At the r²SCAN+rVV10 level, the ligand transfer F* + AlCl(CH3)2 → CH3* + AlFCl(CH3), which hands CH3 to a top Ga atom (originally bonded to 3 F and 2 O; already with 1 CH3 in place of as many F) on fluorinated β-Ga2O3(010), with 11.6 F per nm² (1.37 nm² cell) (remark: the ligand ends on another atom; the surface is metastable, as it has a lower form) shows a C-Ga distance in the product between the atoms that were meant to bond of 3.70 Å.